formula, case, theory, remark, ground-state q_Bader(O) [e], "Bader atomic charge q(O) in the core-hole final state, hole charge counted [e]"
a-InGaZnO4 (6.9 OH/nm²), "surface O atom (bonded to H and Ga, and to Si of the adsorbate; donating an H bond to O; 0.2 Å above the adsorbate-free surface's top heavy atom) beside intact adsorbed trisilylamine, areal coverage of 0.86 per square nanometer", r²SCAN on r²SCAN+rVV10 geometries, "one small patch, and a learned potential made the glass; the surface is metastable, as it has a lower form; at best metastable, as a reacted form is lower", -1.41, -1.04